DFT results

Compound & Symmetry & Case & Theory & Formation energy [eV per atom] \\
\hline
Al2 Ga3 Mn5 & C2/m, monoclinic & spins ferromagnetic & DFT-PBE & -0.20 \\
Ge1 Si1 & I-4m2, tetragonal & - & SevenNet-0 (machine-learned potential) & 0.29 \\